First-principles data

| crystal | system | method | remark | intensity-weighted harmonic frequency ΣI_iω_i/ΣI_i [cm^-1] |
|---|---|---|---|---|
| α-cristobalite SiO2(101) with 4.9 single silanols per nm² | band of the symmetric C-H stretch of CH3 bonded to N (2 modes per cell) at the reacting site before the step O-Hf(C5H5)(NMe2)(OH)* + H2O → O-Hf(C5H5)(OH)2* + HNMe2 (earlier: HfCp(NMe2)3 binds at O-H and loses NMe2 as HNMe2, then H2O replaces the grafted group's NMe2 with OH, releasing HNMe2), 1.6 nm² cell | PBEsol | such values missed their lab check in r2SCAN+rVV10 | 2874 |